AlYSc2Si4O14 (C2, #5) | r2SCAN0 (remark: doubtful: it includes the strain energy of another functional's geometry) | energy of mixing from ScYSi2O7 and ScAlSi2O7 in the C2 structure: 29.73 meV/atom